Calculations on LuFe2B2 (I4/mmm) with r2SCAN yield a site magnetic moment (max.) of 1.88 μ_B, a magnetization of 0.70 T, a modulus of the electron spin polarization P(EF) of 29 % and an energy of the lowest non-ferromagnetic order relative to the ferromagnetic state of 7 meV per magnetic atom.
With r²SCAN+rVV10, we obtain for Li6O(PO4)Cl (F-43m) a computed band gap Eg of 6.31 eV.
With HSE06 with spin-orbit coupling, we obtain for Hg2BF5 (Imm2) an Eg^dir − Eg (HSE06+SOC) of 0.04 eV and a HSE06 VBM valley splitting of 2 meV.
Calculations on Sn2TeCl2 (C2/m) with r²SCAN+rVV10 yield a net magnetization of 0.00 μB per atom.
With r2SCAN, we obtain for Y3Pd2 (R-3) a ρ_calc of 6.49 g cm⁻³, an E_hull (compound itself excluded from the hull) of 13 meV per atom, a cohesive energy per atom of 4.84 eV/atom and a DOS at the Fermi level of 1.04 per eV per atom.
With r2SCAN, we obtain for SnCaSe2 (R-3m) an ε∞ (r2SCAN) of 8.71.
Calculations on ZnCu2I6 (P2) with r²SCAN+rVV10 yield an atomic volume of 39.5 Å3/atom.
With r2SCAN, we obtain for PtYGe (Pnma) a spin polarization P of the electric current (P < 0 for minority spin) of 0.0 %, a smallest principal plasma frequency of 3.54 eV, a largest principal plasma frequency of 4.88 eV, a ρλ product of 17.7 10⁻¹⁶ Ω m², a resistivity times electron mean free path along the axis where the product is smallest of 12.0 10⁻¹⁶ Ω m² and a ρλ along the worst axis of 25.7 10⁻¹⁶ Ω m².
With r²SCAN+rVV10, we obtain for PdBa2Te4 (Immm) an atomic volume of 33.8 Å3/atom.
Calculations on SnNi6Se2 (I4mm) with r2SCAN (remark: the magnetic order is undecided) yield a net magnetization of 0.01 μB per atom.
With r²SCAN, of the electrons alone, at long wavelengths, we obtain for CaMgTi2N4 (R-3m) a refractive index (RI) of 3.242 and a birefringence of 0.656.
With r2SCAN, we obtain for LiCu2Al (Fm-3m) an average C_abs/V of a small sphere in water (λ = 700–1350 nm) of 0.8 μm² per μm³ and an average C_abs/V of a small sphere in water (λ = 400–700 nm) of 26.6 μm² per μm³.
Calculations on stannous sulfide (P213) with r2SCAN yield a computed smallest direct band-gap energy Eg,dir of 1.99 eV. As measured, SnS (orthorhombic, Pnma) has a smallest direct gap of 1.3 eV (bulk).
Calculations on IrSc6Te2 (P-62m) with PBEsol yield a ΔEf of -0.87 eV/atom.
With evGW0 from r²SCAN, we obtain for chalcopyrite NaPN2 a minimum vertical QP gap in eigenvalue-only self-consistent GW with fixed W (evGW0) of 7.50 eV.
Calculations on GeOF2 (Cc) with rev-vdW-DF2 yield a ΔEf of -2.07 eV/atom.
Calculations on TlBa2BiS4 (P2/c) with r²SCAN+rVV10 yield a ρ_calc of 5.66 g cm⁻³, an E_hull (compound itself excluded from the hull) of 13 meV per atom and a cohesive energy per atom of 4.17 eV/atom.
With r²SCAN+rVV10, we obtain for silver tetrathioarsenate (Pmn21) a net magnetization of 0.00 μB per atom.
Calculations on LiSi8 (Amm2) with r2SCAN yield a computed band gap Eg of 0.00 eV.
Calculations on Ag3KSe2 (C2/m) with r2SCAN yield an average electron effective mass of 0.16 m0.
With r2SCAN, we obtain for thallium hexafluorogermanate (Fm-3m) an atomic volume of 17.2 Å3/atom.
Calculations on MoZnBa2O6 (P4/mmm) with HSE06 yield a ρ_calc of 6.46 g cm⁻³ and an E_hull (compound itself excluded from the hull) of 153 meV per atom.
With r2SCAN, we obtain for Cu2Li3SbO6 (C2/c) an atomic volume of 10.0 Å3/atom.
With r²SCAN+D4, we obtain for rhombohedral cuprous iodide (R-3m) a net magnetization of 0.00 μB per atom.
Calculations on B2 ScCu (Pm-3m) with r²SCAN, from the optical spectrum yield a plasma frequency of the conduction electrons of 5.55 eV.
With r²SCAN, averaged at 300 K, we obtain for FeTlOF2 (P4/mmm) a mean hole effective mass mh* of 1.33 m0.
Calculations on Th4BaP5 (R-3m) with r2SCAN yield a lowest principal plasma energy of 1.78 eV, a solar-weighted absorptance of a planar surface of 59 %, a negative of the ratio of the real to the imaginary part of the permittivity at 800 nm of 0.00, a R(800 nm) of 12 %, a visible light transmittance of a film 10 nm thick of 56 % and a difference in %R between polarizations (λ = 800 nm) of 4 points.
With r2SCAN, we obtain for AlRu2Sc4Li (P4/mmm) a ΔEf of -0.49 eV/atom.
Calculations on Sr2Ga2Se (R-3m) with r²SCAN+rVV10 yield a ΔEf of -1.30 eV/atom.
With r²SCAN+U+rVV10, we obtain for MnLi2Br4 (Cmmm) an atomic volume of 23.2 Å3/atom.
With G0W0 from r²SCAN, we obtain for calcite-type scandium orthoborate a minimum direct band gap Eg (G0W0 on r2SCAN) of 7.61 eV and an offset of the smallest direct gap above the band gap in G0W0 starting from r2SCAN of 0.00 eV.
Calculations on PbCdNa2 (F-43m) with isotropic Eliashberg theory in PBEsol yield a superconducting critical temperature Tc from the isotropic Eliashberg equations of 0.0 K.